Simulation summary

[vdW-DF2] NbSn2 in I4/mmm, (100) slab, 9.1 Å thick: work function φ = 4.65 eV
[DFT-PBEsol] Ti2NAs in R3m, (11-20) slab, 7.8 Å thick: work function φ = 4.07 eV
[HISS] FeRhCoGa in F-43m, (110) surface, 6.2 Å film (remark: doubtful: the cells may be in different spin or electronic states, so their differences needn't come from the stated change): work function φ = 4.57 eV
[DFT-r2SCAN] CaYRh4Sn2 in P-6m2, (11-20) slab, 6.7 Å thick: work function φ = 3.81 eV
[DFT-PBEsol] TiVN in P4/nmm, (100) slab, 4.5 Å thick: work function φ = 3.50 eV
[DFT-HSE06] YGa3Al2 in P-3m1, (11-20) surface, 6.8 Å film: work function φ = 3.84 eV
[DFT-PBEsol] Ca2LaRh in Cmcm, (110) surface, 7.5 Å film: work function φ = 2.87 eV
[DFT-r2SCAN] CaPdCd in Pnma, (010) slab, 8.6 Å thick: work function φ = 3.44 eV
[DFT-HSE06] YbIn3 in Pm-3m, (111) surface, 10.5 Å film: work function φ = 3.83 eV
[DFT-HSE06] RhPdZnGa, film with its surfaces parallel to the (110) planes, slab thickness of about 8 Å: work function φ = 4.77 eV
[DFT (LDA)] Ir2In3 in P-3m1, (0001) slab, 5.5 Å thick (remark: doubtful): work function φ = 4.69 eV
[DFT-HSE06] HfCrRuAl in F-43m, (110) slab, 6.6 Å thick: work function φ = 4.28 eV